Calculated properties

When Sn2Ge5Si (P3m1) is calculated with PET-OMat-S (machine-learned potential), the lowest zone-center optical phonon frequency (negative if imaginary) is 38.02 cm⁻¹.
We ran r²SCAN on VBa3Se5 (I4/mcm) and found that its lowest zone-center optical phonon frequency (negative if imaginary) is 40.79 cm⁻¹.
When Zn3Cd2NiO6 (R3) is calculated with PET-OMat-S (machine-learned potential), the lowest zone-center optical phonon frequency (negative if imaginary) is 64.96 cm⁻¹.
We ran HSE on Y3FeSb (Pm-3m) and found that its lowest zone-center optical phonon frequency (negative if imaginary) is 73.40 cm⁻¹.
When CuNi2Co (P4/mmm) is calculated with HSE, the lowest zone-center optical phonon frequency (negative if imaginary) is 145.5 cm⁻¹.
When Ru5Ge (P2/m) (-1% uniaxial strain along [010]) is calculated with GGA-PBEsol (remark: doubtful: it relaxed to a cell whose proportions differ from the given one's by over 8%), the lowest zone-center optical phonon frequency (negative if imaginary) is 63.80 cm⁻¹.
We ran PET-OMat-S (machine-learned potential) on L12 PtMn3 (Pm-3m) (-1.2% uniaxial strain along [110]) and found that its lowest zone-center optical phonon frequency (negative if imaginary) is 131.8 cm⁻¹.
We ran HSE on Li2RaGeSe4 (I-42m) (+1.6% biaxial strain in the (001) plane, other dimensions held) and found that its lowest zone-center optical phonon frequency (negative if imaginary) is 56.04 cm⁻¹.
We ran GGA-PBEsol on GaZn3Sr (I4mm) and found that its lowest zone-center optical phonon frequency (negative if imaginary) is 62.81 cm⁻¹.
We ran HSE on AuPdHf2 (Fm-3m) and found that its lowest zone-center optical phonon frequency (negative if imaginary) is -42.99 cm⁻¹.
We ran MACE-MPA-0 (machine-learned potential) on Au2Ag2CaSrSi4 (C222) (on the lattice of SrCaAg2Cu2Si4) and found that its lowest zone-center optical phonon frequency (negative if imaginary) is 64.03 cm⁻¹.
We ran r²SCAN on In2MgGeN4 (I-42m) and found that its lowest zone-center optical phonon frequency (negative if imaginary) is 142.8 cm⁻¹, its direction-averaged lattice contribution to the thermal conductivity at 300 K is 60.01 W/mK, its κ_ph(300 K) perpendicular to the c axis is 61.65 W/mK, its lattice thermal conductivity κ_L along c at 300 K is 56.73 W/mK and its direction-averaged lattice contribution to the thermal conductivity at 300 K with every element isotopically pure is 62.38 W/mK.
When RuLu2LiO6 (P21/c) (-1.6% uniaxial strain along [010]) is calculated with HSE, the lowest zone-center optical phonon frequency (negative if imaginary) is 59.64 cm⁻¹.
We ran GGA-PBEsol on thallium bismuth sulfide (TlBiS2) (R-3m) and found that its lowest zone-center optical phonon frequency (negative if imaginary) is 43.77 cm⁻¹.
When D022 VAl3 (I4/mmm) (+6.75% shear strain between [100] and [001]) is calculated with GGA-PBEsol, the lowest zone-center optical phonon frequency (negative if imaginary) is 214.2 cm⁻¹.
When yttrium pentaphosphide (YP5) (P21/m) is calculated with GGA-PBEsol, the lowest zone-center optical phonon frequency (negative if imaginary) is 105.1 cm⁻¹.
We ran vdW-DF2 on AlIn3P3Sb (Pmm2) (+3% biaxial strain in the (100) plane) and found that its lowest zone-center optical phonon frequency (negative if imaginary) is 56.40 cm⁻¹.
We ran r²SCAN on FeCoB2 (Amm2) and found that its lowest zone-center optical phonon frequency (negative if imaginary) is 218.7 cm⁻¹.
When lithium indium telluride (LiInTe2) (P-3m1) (+1.5% uniaxial strain along [11-20]) is calculated with HSE, the lowest zone-center optical phonon frequency (negative if imaginary) is 82.55 cm⁻¹.
We ran GGA-PBEsol on AuInS4 (C2/m) and found that its lowest zone-center optical phonon frequency (negative if imaginary) is -263.1 cm⁻¹.
We ran HSE on NiFe2Hf3 (P4/mmm) (+3% uniaxial strain along [100]) and found that its lowest zone-center optical phonon frequency (negative if imaginary) is 72.59 cm⁻¹.
We ran GGA-PBEsol on AgYBaSSe2 (Cmcm) and found that its lowest zone-center optical phonon frequency (negative if imaginary) is 55.43 cm⁻¹, its direction-averaged optical dielectric constant is 7.519, its direction-averaged lattice contribution to the thermal conductivity at 300 K is 2.341 W/mK, its direction-averaged lattice contribution to the thermal conductivity at 300 K with every element isotopically pure is 2.357 W/mK and its mean long-wavelength refractive index is 2.742.
When silver aluminum selenide (AgAlSe2) (R-3m) is calculated with GGA-PBEsol, the lowest zone-center optical phonon frequency (negative if imaginary) is 50.36 cm⁻¹.
When CuAgF6 (P312) (+1.2% shear strain between [11-20] and [1-100]) is calculated with PET-OMat-S (machine-learned potential), the lowest zone-center optical phonon frequency (negative if imaginary) is 127.0 cm⁻¹.
When Cd4SnSe5 (I-4) (+1% biaxial strain in the (001) plane) is calculated with r²SCAN, the lowest zone-center optical phonon frequency (negative if imaginary) is 36.67 cm⁻¹, the direction-averaged optical dielectric constant is 7.071 and the mean long-wavelength refractive index is 2.659.
When GaInS2Se (Cm) is calculated with GGA-PBEsol, the lowest zone-center optical phonon frequency (negative if imaginary) is 29.02 cm⁻¹.
When LaNi2Ag3 (P6/mmm) is calculated with SevenNet-l3i5 (machine-learned potential), the lowest zone-center optical phonon frequency (negative if imaginary) is 27.20 cm⁻¹.
We ran HSE on PbMg2GeAs4 (I-4) and found that its lowest zone-center optical phonon frequency (negative if imaginary) is 61.12 cm⁻¹.
When SnZnCa (P63mc) (at 1.5 GPa) is calculated with r²SCAN, the lowest zone-center optical phonon frequency (negative if imaginary) is 93.57 cm⁻¹.
When Pd7Sn (Fm-3m) is calculated with HSE, the lowest zone-center optical phonon frequency (negative if imaginary) is 66.01 cm⁻¹.
We ran MACE-MPA-0 (machine-learned potential) on TiHf2Mg (P4/mmm) and found that its lowest zone-center optical phonon frequency (negative if imaginary) is 78.40 cm⁻¹.
When W2TiCN2 (Cm) is calculated with GGA-PBEsol, the lowest zone-center optical phonon frequency (negative if imaginary) is 196.1 cm⁻¹.